First-principles data

C6H12MnO14P2 in P-1 by r²SCAN+SOC -> MCA constant 0.0048 MJ/m³, magneto-crystalline anisotropy energy E_MCA 0.0096 meV per magnetic atom